First-principles data

Crystal; System; Theory; Remark; Vertical emission energy for radiative capture of a hole by the defect in charge state -1 [eV]
m-hafnium dioxide; C_O, O sublattice position coordinated by 4 Hf atoms, mean separation 2.20 Å, total spin magnetization 0 μB (charge state 0), 1 μB (charge state -1); HSE06; "one charge is never the lowest (negative U); a lower electronic state was found; the host also self-traps holes; such energies were too low in their lab check"; 0.90